Compound; Method; Remark; Result
niobium(110) (Im-3m)/copper(100) (Fm-3m), coincidence cell 2; r2SCAN+rVV10; -; "work of separation 3.71 J/m²; shortest distance across 2.55 Å; contact potential 0.0742 eV"
zirconia(110) (Fm-3m)/Ge2ON2(110) (Cmc21); r2SCAN+rVV10; -; "work of separation 2.13 J/m²; shortest distance across 1.77 Å; interface dipole -2.14 eV"
copper monotelluride (001) (Pmmn)/Bi2GeO5(110) (Cmc21); r2SCAN+rVV10; this method failed a lab check: work of separation; work of separation 0.198 J/m²
lithium(100) (Im-3m)/dinickel silicide (001) (Pnma); r2SCAN+rVV10; -; "work of separation 2.60 J/m²; shortest distance across 2.36 Å; contact potential -1.71 eV"
R-3m SrCN2(01-12) on P4mm BaTiO3(110); r2SCAN+rVV10; -; "work of separation 1.36 J/m²; shortest distance across 2.25 Å; interface dipole -1.21 eV"
lanthanum(0001) (P63/mmc)/BaMg2As2(0001) (P-3m1); r2SCAN+rVV10; this method failed a lab check: work of separation; work of separation 1.35 J/m²
Hf2Ge(101) (I4/mcm)/tantalum diarsenide (10-1) (C2/m); r2SCAN+rVV10; -; "work of separation 2.71 J/m²; shortest distance across 2.59 Å; contact potential -1.43 eV"
Sr3As4(010) (Fdd2)/aluminum arsenide (110) (F-43m); r2SCAN+rVV10; -; "work of separation 0.956 J/m²; shortest distance across 2.50 Å; interface dipole -1.24 eV"